r²SCAN run on ScSnO2(11-20) slab (No. 166), 6.4 Å thick film finished: surface energy per unit area = 1.1 J m-2
r²SCAN run on CaAu3Zn3(0001) slab (No. 176), 8.4 Å thick film finished: surface energy per unit area = 0.9 J m-2
PET-MAD-S 1.6 (machine-learned potential) run on RhPtPd2Ga2(110) slab (No. 26), 3.6 Å thick film finished: surface energy per unit area = 1.8 J m-2
vdW-DF2 run on Ir4Rh3(001) slab (No. 139), 13.3 Å thick film (remark: doubtful: it includes the strain energy of another functional's geometry) finished: surface energy per unit area = 1.8 J m-2